Computed values

| compound | space group | system | functional | remark | result |
|---|---|---|---|---|---|
| 4H-SiC | - | O on the C site complexed with Ga on the Si site, 4H polytype, charge +1, on the Si site with 4 C at 1.89 to 1.90 Å and the C site with 4 Si at 1.88 to 1.90 Å, atom: C with 3 Si at 1.85 to 1.88 Å and 1 Ga at 1.94 Å, 1.9 Å from the defect | r2SCAN meta-GGA | - | QTAIM atomic charge of C in the ground state -2.51 e; Δq_Bader(C) relative to the pristine bulk 0.26 e |
| perovskite CaTiO3 with 2 K for Ca and 1 O vacancy in 8 formula units | - | lowest arrangement found, stress-free, space group Pm, pseudocubic axes a ≤ b ≤ c | r2SCAN+rVV10 | not checked against measurements | cell parameter a 3.828 Å; cell length b 3.833 Å; lattice constant c 3.842 Å; volume per f.u. 56.37 Å3 |
| amorphous Ga-Zn oxide (Ga:Zn = 1:2) | - | O atom (bonded to 4 Zn; 2.83 Å from the defect) at an O vacancy holding one H (charge -1; as H on metal; the missing O was bonded to 4 Zn; nearest metals Zn at 1.8 Å, Zn at 1.8 Å, Zn at 2.0 Å, Zn at 2.2 Å and Ga at 3.1 Å) | r2SCAN meta-GGA | such values missed their lab check; a learned potential made the glass; it may ionize in a larger cell; metals trap two of the electrons, and in HSE06 such forms are almost never as stable as charge +1 | ¹⁷O quadrupolar coupling constant C_Q 2.58 MHz; EFG tensor asymmetry 0.18 |
| stepped Ni(100) surface with a single Cu adatom at a close-packed step | - | - | transition-state theory on r2SCAN+rVV10 with RPBE's prefactor | this method missed its lab check on barriers; the prefactor is assumed, and may be tenfold off | rate constant k(25 °C) per path for descent of the step by the exchange mechanism 9.6e-06 s⁻¹; rate constant k(100 °C) per path for descent of the step by the exchange mechanism 0.032 s⁻¹; rate constant k(250 °C) per path for descent of the step by the exchange mechanism 320 s⁻¹; rate constant k(400 °C) per path for descent of the step by the exchange mechanism 54000 s⁻¹ |
| amorphous SiO2 surface bearing 4.1 OH groups per nm² | - | reaction O-H* + O-AlBr2* → (O)2AlBr* + HBr (later ligand exchange; following O-H* + AlBr3 → O-AlBr2* + HBr; the grafted Al is bonded to one O and one OH of the surface), surface cell area 1.45 nm² | HSE06-D3(BJ)//r2SCAN+rVV10 | r2SCAN+rVV10 missed its lab check on barriers; one patch of a glass that a learned potential made; other bonds change too | reverse activation energy from the adsorbed products 0.40 eV; energetic span of the reaction path, desorption included (largest rise from any state to a later one) 1.88 eV |
| amorphous 4:1:1 indium-gallium-zinc oxide | - | Ga atom (bonded to 5 O; 3.02 Å from the defect) at an O vacancy with one H 4.1 Å away (charge -1; as H on metal; the missing O was bonded to 3 In and 1 Ga; the metals nearest to the vacant site are In at 1.6 Å, In at 1.7 Å, In at 2.5 Å, In at 3.3 Å and In at 3.4 Å) | r2SCAN meta-GGA | such values missed their lab check; a learned potential made the glass; it may ionize in a larger cell; metals trap two of the electrons, and in HSE06 such forms are almost never as stable as charge +1; the sign means little, as η is near 1 | C_Q(⁷¹Ga) 5.8 MHz; EFG tensor asymmetry 0.93 |
| gaseous AsH(NEt2)2 | - | name: bis(diethylamino)arsine | r2SCAN-D4//ωB97X-D3(BJ) | not checked against measurements; the ion is at best metastable | EA_adiab -0.26 eV; first VDE of the corresponding monoanion 0.81 eV |
| reaction Ru(C6H6)(chd)* → Ru(cyclo[CCHCHCHCHCH])(chd)* + H* on Al-terminated RuAl(100) precovered with 22.3 Ru per nm² | - | 1.61 nm² cell, chd: 1,3-cyclohexadiene | harmonic transition-state theory on RPBE//rev-vdW-DF2 | the barrier may be far too high, as the path may not begin at the reactant's lowest pose; the program warned about an electronic state; the search may have missed a lower arrangement of the layer; a lower path, on which other bonds change too, may exist; the barrier may be too low, as DFT didn't follow the whole path; may be too fast, as any rise to the separated fragments isn't counted | log10 of the reactive sticking coefficient at 300 °C 0.0 |
| rearranged a-Si3N4 + F + NH system | - | one impact of a neutral 50 eV Ar atom, polar angle 30° from the surface normal, flight line 0.63 Å from N 1.0 Å down from the top and 1.27 Å from H 0.8 Å down from the top, slab temperature 0 K, depth = distance below the highest host atom, negative if above | r2SCAN molecular dynamics | one trajectory, not a mean; a learned potential made the glass | kinetic energy of the target slab 186.8 fs into the simulation 10.95 eV; kinetic energy of the target slab 307.2 fs into the simulation 8.49 eV |
| reaction HCOOH* → HCO* + OH* on Ru(0001) precovered with 2.9 tmm per nm² | - | 1.02 nm² cell, tmm: trimethylenemethane | harmonic transition-state theory on r2SCAN+rVV10//rev-vdW-DF2 | the same calculation in rev-vdW-DF2 missed its lab check on clean surfaces' barriers; an adsorbed state may be short-lived | log10 of the reverse rate coefficient in s⁻¹ per surface site at 300 °C, for unit coverages of the reacting species 8.2 |
| hafnon (HfSiO4) | - | Si-on-Hf antisite complexed with La on the Hf site, charge -1, atom: O with 2 Si at 1.66 to 1.77 Å and 1 La at 2.50 Å, 1.8 Å from the defect | r2SCAN ΔSCF | such values missed their lab check | binding-energy shift of the O 1s photoemission peak from its position in the defect-free material 0.36 eV; initial-state contribution to the O 1s core-level shift relative to the perfect crystal 0.23 eV; final-state term of the O 1s CLS (referenced to the defect-free bulk) 0.13 eV |
| HfO2 (amorphous, 6.7 surface OH per nm²) | - | Cl atom (in C2H6ClSi; bonded to Si; accepting an H bond from O) of reacted SiMe2Cl2 (split into C2H6ClSi (on O) and Cl (on Hf)), surface coverage 0.84 nm⁻² | r2SCAN ΔSCF on r2SCAN+rVV10 geometries | not checked against measurements; one small patch, and a learned potential made the glass; other products may be lower | core-level Cl 2p3/2 binding-energy shift (relative to Cl bonded to Si in gaseous SiMe2Cl2) -1.54 eV; initial-state part of the Cl 2p3/2 shift (relative to Cl bonded to Si in gaseous SiMe2Cl2) -0.67 eV; final-state (screening) part of the Cl 2p3/2 shift (relative to Cl bonded to Si in gaseous SiMe2Cl2) -0.87 eV |
| gaseous GaBr3(py) | - | name: tribromo(pyridine)gallium | G0W0@ωB97X-D3(BJ)//ωB97X-D3(BJ) | not checked against measurements | binding energy of occupied level 2 counted down from the HOMO, degenerate levels counted once 10.3 eV; binding energy of occupied level 3 counted down from the HOMO, degenerate levels counted once 10.6 eV; binding energy of occupied level 4 counted down from the HOMO, degenerate levels counted once 11.0 eV; binding energy of occupied level 5 counted down from the HOMO, degenerate levels counted once 11.4 eV; binding energy of occupied level 6 counted down from the HOMO, degenerate levels counted once 11.7 eV; binding energy of occupied level 7 counted down from the HOMO, degenerate levels counted once 12.2 eV |
| wurtzite AlN | P63mc | Cr on Al's site, charge +2, spin 1/2, about Cs symmetry, nucleus: Al with 4 N at 1.87 to 1.97 Å, 3.16 Å from the atom with the most spin, mean of 2 alike | DD-PBE0 on HSE06 geometries | the isotropic part lacks core polarization | ²⁷Al Fermi contact coupling A_iso 12.8 MHz; ²⁷Al anisotropic hyperfine constant b (A∥ = a + 2b) 1.42 MHz |
| diamond cubic Si | - | interstitial Cu complexed with substitutional Zn, total magnetic moment 2 μB for q = +1 and 1 μB for q = 0 | HSE06 hybrid DFT | the spin is unsure; such values missed their lab check | Franck–Condon shift d_FC in charge state +1, from the geometry of charge state 0 0.09 eV; S_HR in charge state +1, from the geometry of charge state 0 4.8; effective vibrational quantum ħΩ at charge +1 along the generalized coordinate Q between charge states +1 and 0 20 meV; Franck–Condon shift d_FC in charge state 0, from the geometry of charge state +1 0.11 eV; S_HR in charge state 0, from the geometry of charge state +1 5.1; effective vibrational quantum ħΩ at charge 0 along the generalized coordinate Q between charge states +1 and 0 22 meV |
| a-Ta3N5 | - | one Ar atom | r2SCAN on r2SCAN+rVV10 geometries | not checked against measurements; a learned potential made the glass; in some cells a lower path may be missing, or what the saddle joins is unconfirmed, or the barrier is only a lower bound for its path | gas permeation barrier, taken as the maximum insertion energy along the easiest path through the glass with respect to the free gas (median of 5 supercells) 6.05 eV |
| diffusion of the pair of substitutional Co and a vacancy on Al sites along the Σ3 (111)[1-10] symmetric tilt grain boundary in CsCl-type IrAl | - | - | DFT (PBEsol) | not checked against measurements; the defect probably lies lower away from the boundary | activation energy for migration along [1-10] 0.94 eV; activation energy for migration along [11-2] 0.94 eV |
| dissociation of adsorbed TaF5 into adsorbed TaF4 and adsorbed F on the Si-terminated (10-12) surface of TaSi2 precovered with 15.7 F per nm² | - | 1.53 nm² surface supercell | harmonic transition-state theory on rev-vdW-DF2 | this method missed its lab check on clean surfaces' barriers; the surface itself rearranges; the layer rearranges into a lower form than its reference; an adsorbed state may be short-lived; it may split as it lands; the layer has a lower arrangement that the search missed; counts from the reactant's rearranged layer; the search may have missed a lower arrangement of the layer; may include a further rebuilding of the surface; may be too fast, as any rise to the separated fragments isn't counted | log10 k_f(200 °C) in s⁻¹ 6.2; log10 k_f(300 °C) in s⁻¹ 7.3; log10 k_f(400 °C) in s⁻¹ 8.0 |
| amorphous 2:3:1 indium-gallium-zinc oxide | - | Ga atom (bonded to 4 O at 1.83 to 1.88 Å) (the 5th highest in coupling of 5 such), quenched structure 3, no defects | r2SCAN meta-GGA | such values missed their lab check; a learned potential made the glass | C_Q(⁷¹Ga) -11.2 MHz; EFG tensor asymmetry 0.88 |
| amorphous 1:1:4 indium-gallium-zinc oxide | - | O atom (bonded to 2 In and 2 Zn; 2.89 Å from the defect) at an O vacancy with one H 3.0 Å away (charge -1; as H on metal; the missing O was bonded to 1 In and 2 Zn; the metals nearest to the vacant site are In at 1.5 Å, Zn at 1.7 Å, Zn at 2.6 Å, Ga at 3.1 Å and Zn at 3.1 Å) | HSE06 on r2SCAN geometries | such values missed their lab check; a learned potential made the glass; metals trap two of the electrons, and in HSE06 such forms are almost never as stable as charge +1 | ¹⁷O quadrupolar coupling constant C_Q -3.18 MHz |
| amorphous ternary oxide containing indium and gallium in a mole ratio of 1 to 2 | - | Ga atom (bonded to 5 O; 3.06 Å from the defect) at interstitial H (charge -1; as a hydroxyl; nearest metals Ga at 2.4 Å, Ga at 2.4 Å, Ga at 2.5 Å, In at 2.6 Å and Ga at 3.1 Å) | r2SCAN meta-GGA | such values missed their lab check; a learned potential made the glass; metals trap two of the electrons, and in HSE06 such forms are almost never as stable as charge +1; includes a lasting rearrangement of the glass | C_Q(⁷¹Ga) 8.0 MHz; EFG tensor asymmetry 0.83 |
| gas-phase dissociation GaMe2(NC4H8) → GaMe2 + NC4H8 | - | ligand: pyrrolidino | CCSD(T)//ωB97X-D3(BJ) | not checked against measurements | D_0 3.54 eV |
| bare (110) face of In0.5Ga0.5As | - | Cl atom (bonded to Mo) of intact adsorbed MoO2Cl2, surface coverage 0.69 nm⁻² | HSE06 ΔSCF on r2SCAN+rVV10 geometries | not checked against measurements; the alloy is an ordered stand-in; less sure, as electrons probably drifted into a level that the hole pulls down | Cl 2p3/2 binding energy shift relative to Cl bonded to Mo in gas-phase MoO2Cl2 -3.05 eV |
| IrCl3(a) → IrCl2(a) + Cl(a) on the Ir(111) surface with a preadsorbed boron density of 21.3 atoms/nm² | - | 1.03 nm² surface supercell | rev-vdW-DF2 | this method missed its lab check on clean surfaces' barriers; the surface itself rearranges; it may split as it lands; the barrier may be too high, as the path starts above the reactants' lowest state; the saddle has no imaginary mode on a rigid slab; the search may have missed a lower arrangement of the layer | activation barrier relative to the adsorbed reactant 0.41 eV |
| a CuInP2S6-type monolayer of AgScP2S6 | - | relaxed from a polar start, dipole pointing up | HSE06 on r2SCAN+rVV10 geometries | not checked against measurements; it has no polar well | calculated band gap E_g 3.06 eV |
| α-Al2O3 | R-3c | Te on O's site, net spin 1 μB at charge +5 and 0 μB at charge +4, in a metastable form at charge +4 | HSE06 hybrid DFT | it has rearranged away from the named sites; an unsure charge correction | (4+/5+) CTL above the VBM 1.91 eV; (4+/5+) CTL below the CBM 6.20 eV |
| amorphous ternary oxide containing gallium and zinc in a mole ratio of 5 to 1 | - | H atom (neighbours Ga at 1.57 Å (which has 3 O), Ga at 2.18 Å (4 O); nearest O at 2.48 and 2.58 Å) at an O vacancy holding two H (charge +2; as one H on metal and a hydroxyl; the missing O was bonded to 2 Ga and 1 Zn; nearest metals Ga at 1.8 Å, Ga at 2.1 Å, Zn at 2.5 Å, Ga at 2.9 Å and Ga at 3.1 Å) | LAK on r2SCAN geometries | such values missed their lab check, which had only other elements; a learned potential made the glass | electric quadrupole coupling constant C_Q of the ²H nucleus 0.089 MHz; EFG tensor asymmetry 0.03 |
| Ni2Al3 | P-3m1 | free-standing 0.2 nm thick (11-20) film, 1 atomic layer | RPBE on rescaled r2SCAN geometries | this method missed its lab check on elements' work functions | workfunction ϕ 4.42 eV |
| gas-phase proton-transfer reaction RhCl3 + HBr → RhBrCl2 + HCl | - | - | r2SCAN-D4//ωB97X-D3(BJ) | the same calculation in ωB97M-V missed its lab check on transition metals' reaction enthalpies; a ground state's spin is unsure | Δ_rH(298 K) -23.3 kJ/mol |
| amorphous In2O3 | - | O atom (bonded to 4 In; 3.77 Å from the defect) at two interstitial H from a split H2 (charge 0; as one H on metal and a hydroxyl; the metals nearest to either H are In at 1.7 Å, In at 2.7 Å, In at 2.8 Å, In at 2.9 Å and In at 3.2 Å) | HSE06 on r2SCAN geometries | such values missed their lab check; a learned potential made the glass; includes a lasting rearrangement of the glass | ¹⁷O quadrupolar coupling constant C_Q -1.86 MHz |
| amorphous ternary oxide containing indium and zinc in a mole ratio of 5 to 1 | - | O atom (bonded to 4 In; to 3 In without the defect; 2.71 Å from the defect) at an O vacancy holding one H (charge +1; as H on metal; the missing O was bonded to 4 In; nearest metals In at 2.0 Å, In at 2.4 Å, In at 2.4 Å, In at 2.9 Å and In at 3.4 Å) | r2SCAN meta-GGA | not checked against measurements; a learned potential made the glass; without the cell's charged background, about 0.2 eV higher per unit of positive charge; with the core hole its sign may differ | O 1s BE shift (initial state only) vs. mean O BE of the defect-free film 0.08 eV; change in the atom's initial-state O 1s binding energy on introducing the defect 0.28 eV |
| Ni(acac)2 adsorbed on Al/Ni-terminated NiAl(110) precovered with 11.0 H per nm² | - | 1.64 nm² cell, acac: acetylacetonate | rev-vdW-DF2 | this method missed its lab check on clean surfaces | adsorption energy E_ads (negative = bound) -1.71 eV; coverage-induced change in adsorption energy from the clean surface (positive if weaker) 0.06 eV |